Crystal; Space group; Theory; Result
Co3Ta4; P6/mmm; r2SCAN; absolute value of the spin moment μS at the Co site (SOC included) 1.20 Bohr magnetons
V2CSb; P6_3/mmc; r2SCAN; absolute value of the spin moment μS at the V site (SOC included) 0.71 Bohr magnetons
VTe4At; P-1; r²SCAN+rVV10; absolute value of the spin moment μS at the V site (SOC included) 1.38 Bohr magnetons
Cs4NpS4; I-42m; r²SCAN+rVV10; absolute value of the spin moment μS at the Np site (SOC included) 2.64 Bohr magnetons
Ga2AgIr2MnTi2; P-4m2; r2SCAN; absolute value of the spin moment μS at the Mn site (SOC included) 3.53 Bohr magnetons
Ni5FeSb; P4/mmm; r2SCAN; absolute value of the spin moment μS at the Fe site (SOC included) 3.21 Bohr magnetons
PuNa2F8; I4/mmm; r2SCAN; "absolute value of the spin moment μS at the Pu site (SOC included) 1.84 Bohr magnetons; net spin moment with SOC 1.89 μB per formula unit"
CrMo14W; P4/mmm; r2SCAN; "absolute value of the spin moment μS at the Mo site (SOC included) 0.14 Bohr magnetons; absolute value of the spin moment μS at the Cr site (SOC included) 1.15 Bohr magnetons; net spin moment with SOC 0.57 μB per formula unit"
Ti2TaPd3; Cmmm; r2SCAN; absolute value of the spin moment μS at the Ti site (SOC included) 0.54 Bohr magnetons
Sn4Ti6Hf; R-3m; r2SCAN; absolute value of the spin moment μS at the Ti site (SOC included) 0.68 Bohr magnetons
PtPu2; Pnma; r2SCAN; "absolute value of the spin moment μS at the Pu site (SOC included) 4.93 Bohr magnetons; net spin moment with SOC 11.44 μB per formula unit"
GdKSiTe4; P2_1; r²SCAN+rVV10; "absolute value of the spin moment μS at the Gd site (SOC included) 7.02 Bohr magnetons; net spin moment with SOC 6.98 μB per formula unit"